Simulation summary

HSE06 on r2SCAN geometries gives the Mg primary knock-on atom (PKA) in MgO [Fm-3m] (74 eV transferred to an atom coordinated to 6 O, single event, 184 atoms per cell, 0 K, initial momentum along [-1 0.09 0.76], 37° off the direction to a bonded atom, Mg lying 2.9 Å downrange at a lateral offset of 0.5 Å) (remark: not checked against measurements) a max. PE over trajectory frames (perfect lattice taken as zero) of 44.09 eV.

PBEsol on r2SCAN geometries predicts that a recoiling O atom in HfO2 (monoclinic baddeleyite structure, axes a < b < c, β = 99°, bonded to 3 Hf, 192-atom cell at 0 K, kicked about 3° off [100], 34° from pointing at a bonded neighbour, on a line that passes 1.1 Å from the O atom 2.8 Å ahead, one trajectory after a recoil of 27.1 eV) (remark: not checked against measurements) has a max. PE over trajectory frames (perfect lattice taken as zero) of 17.73 eV.

HSE06 on r2SCAN geometries predicts that the Al primary knock-on atom (PKA) in AlAs [F-43m] (struck atom bonded to 4 As, 11.9 eV transferred, single event, 144 atoms per cell, 0 K, initial momentum ~3° off [110] and 38° off the direction to a bonded atom, Al lying 4.0 Å downrange at a lateral offset of 0.2 Å) (remark: not checked against measurements) has a max. PE over trajectory frames (perfect lattice taken as zero) of 10.55 eV.

DFT (r2SCAN) gives the B primary knock-on atom (PKA) in BN [F-43m] (individual trajectory, 184-atom cell, T = 0 K, struck atom bound to 4 N atoms and given 39.1 eV of kinetic energy, directed about 3° from [111] and 3° from the direction of a bonding partner, N atom 1.6 Å forward along the recoil axis at a lateral offset of 0.1 Å) (remark: not checked against measurements) a max. PE over trajectory frames (perfect lattice taken as zero) of 29.54 eV.

r2SCAN molecular dynamics predicts that the F primary knock-on atom (PKA) in AlF<sub>3</sub> (α-AlF<sub>3</sub>, recoil atom with 2 Al neighbours, 176 atoms, 0 K, launched along [-0.74 -0.26 1 0.58] at 97° to the nearest bonded neighbour, passing 0.1 Å from the F atom 2.9 Å along the track, one 24.8 eV trajectory) has a PE at 339.97 fs, referenced to the perfect lattice of 9.74 eV.

r2SCAN molecular dynamics predicts that the Al primary knock-on atom (PKA) in AlN [P6<sub>3</sub>mc] (wurtzite phase, 97.2 eV PKA bonded to 4 N, 192 atoms, T = 0 K, launched ~3° off [10-10] and 59° off the vector to a bonded neighbor, aimed to miss the N atom 3.6 Å ahead by 0.5 Å, one MD run) has a PE at 3.42 fs, referenced to the perfect lattice of 5.19 eV, a PE at 4.72 fs, referenced to the perfect lattice of 8.07 eV, a PE at 7.4 fs, referenced to the perfect lattice of 16.93 eV, a PE at 10.73 fs, referenced to the perfect lattice of 39.67 eV, a PE at 16.26 fs, referenced to the perfect lattice of 26.19 eV and a PE at 24.11 fs, referenced to the perfect lattice of 40.49 eV.

PBEsol on r2SCAN geometries predicts that the Sb primary knock-on atom (PKA) in AlSb [F-43m] (individual trajectory, 144-atom cell, T = 0 K, struck atom bound to 4 Al atoms and given 10.9 eV of kinetic energy, directed about 3° from [-1-1-1] and 3° from the direction of a bonding partner, Al atom 2.7 Å forward along the recoil axis at a lateral offset of 0.1 Å) (remark: not checked against measurements) has a max. PE over trajectory frames (perfect lattice taken as zero) of 7.43 eV.

r2SCAN molecular dynamics predicts that the O primary knock-on atom (PKA) in InGaZnO<sub>4</sub> (layered Ga/Zn-ordered structure (b < a < c), PKA bonded to 2 Ga and 2 Zn, 182-atom supercell at 0 K, recoil along [0.54 1 0.46], 52° from aiming at a bonded neighbour, passing 1.1 Å from the In atom 4.6 Å ahead, one trajectory after a 14.3 eV recoil) (remark: may be off, as a trajectory didn't conserve energy well; may depend on the k-points and the cell's size) has a PE at 312.66 fs, referenced to the perfect lattice of 8.87 eV.

DFT (r2SCAN) gives a recoiling In atom in InGaAs2 (CuAu-ordered zinc blende structure, bonded to 4 As, 144-atom cell at 0 K, kicked about 3° off [111], 2° from pointing at a bonded neighbour, on a line that passes 0.1 Å from the As atom 2.6 Å ahead, one trajectory after a recoil of 10.9 eV) (remark: not checked against measurements) a max. PE over trajectory frames (perfect lattice taken as zero) of 8.86 eV.

r2SCAN molecular dynamics gives the Te primary knock-on atom (PKA) in Sb<sub>2</sub>Te<sub>3</sub> (tetradymite, 140-atom cell, T = 0 K, lattice relaxed with r2SCAN+rVV10, knock-on atom with 3 Sb neighbours, direction about 3° from pointing straight at one of them, 3° from pointing straight at a bonded neighbour, 53° to the c axis, 0.2 Å miss distance from the Sb atom 3.0 Å ahead, one MD trajectory, recoil energy 35.7 eV) a PE at 77.41 fs, referenced to the perfect lattice of 14.59 eV, a PE at 116.74 fs, referenced to the perfect lattice of 8.15 eV, a PE at 174.71 fs, referenced to the perfect lattice of 13.11 eV, a PE at 260.64 fs, referenced to the perfect lattice of 16.68 eV, a PE at 394.69 fs, referenced to the perfect lattice of 15.37 eV and a PE at 589.69 fs, referenced to the perfect lattice of 13.90 eV.

PBEsol on r2SCAN geometries predicts that the N primary knock-on atom (PKA) in Si<sub>2</sub>N<sub>2</sub>O (sinoite structure, c < b < a, PKA bonded to 3 Si, 200-atom supercell, 0 K, recoil along [-0.36 -1 0.1], 69° from the direction to a bonded neighbor, impact parameter 0.2 Å with the O atom 4.1 Å ahead, single trajectory, PKA energy 17.2 eV) (remark: not checked against measurements) has a max. PE over trajectory frames (perfect lattice taken as zero) of 14.34 eV.

r2SCAN molecular dynamics gives a recoiling P atom in InP [F-43m] (bonded to 4 In, 144-atom cell at 0 K, kicked along [0.75 0.4 1], 54° from pointing at a bonded neighbour, on a line that passes 1.4 Å from the P atom 3.9 Å ahead, one trajectory after a recoil of 10.9 eV) (remark: may be off, as a trajectory didn't conserve energy well) a PE at 39.92 fs, referenced to the perfect lattice of 6.93 eV, a PE at 59.66 fs, referenced to the perfect lattice of 8.47 eV, a PE at 86.82 fs, referenced to the perfect lattice of 8.32 eV, a PE at 133.29 fs, referenced to the perfect lattice of 8.04 eV, a PE at 195.83 fs, referenced to the perfect lattice of 8.18 eV and a PE at 289.74 fs, referenced to the perfect lattice of 8.69 eV.

r2SCAN molecular dynamics predicts that a recoiling C atom in SiC [P63mc] (4H polytype, on one of the polytype's inequivalent sites, bonded to 4 Si, 192-atom cell at 0 K, kicked about 3° off [000-1], 3° from pointing at a bonded neighbour, on a line that passes 0.1 Å from the Si atom 1.9 Å ahead, one trajectory after a recoil of 97.2 eV) has a PE at 23.81 fs, referenced to the perfect lattice of 32.05 eV, a PE at 36.34 fs, referenced to the perfect lattice of 58.17 eV, a PE at 54.68 fs, referenced to the perfect lattice of 64.94 eV, a PE at 80.24 fs, referenced to the perfect lattice of 58.95 eV, a PE at 121.09 fs, referenced to the perfect lattice of 51.57 eV and a PE at 181.48 fs, referenced to the perfect lattice of 50.52 eV.